PBEsol run on NbN on nitride planes Al·Al·Al·Al·Al·Al·Al on GaN at +0% strain (remark: planes in order from the GaN) finished: sheet concentration Ns = 14.9 10¹²/cm², mean energy barrier height = 1.47 eV, smallest buckling amplitude among the nitride planes = 0.57 Å, 2DEG depth = 12.7 Å, intersubband spacing = 0.321 eV